Simulation summary

DFT (r2SCAN) gives CsKNa2Te2 [I-4m2] a density of 3.444 g/cm^3, an avg. NN distance rNN of 3.325 Å, an a of 10.40 Å and a cell parameter along the c axis of 16.88 Å.

DFT (r2SCAN) predicts that Au3AgIn3Sb2 [C2221] has a density of 9.884 g/cm^3, an avg. NN distance rNN of 2.809 Å, an a of 6.667 Å, a lattice parameter b of 19.66 Å and a cell parameter along the c axis of 6.598 Å.

DFT-PBEsol predicts that MnAg4Sn [R3m] has a density of 9.057 g/cm^3, an avg. NN distance rNN of 2.844 Å, an a of 5.386 Å, a cell parameter along the c axis of 13.25 Å and a mean bond length between the Ag site and its 6 nearest neighbours of 2.697 Å.

DFT-PBEsol gives Fe3Mn2Pt4Ni3 [P2/m] (remark: not the ground state) a density of 13.49 g/cm^3, an avg. NN distance rNN of 2.563 Å, an a of 5.211 Å, a lattice parameter b of 3.712 Å, a cell parameter along the c axis of 8.233 Å and a conventional unit-cell parameter β of 107.5 °.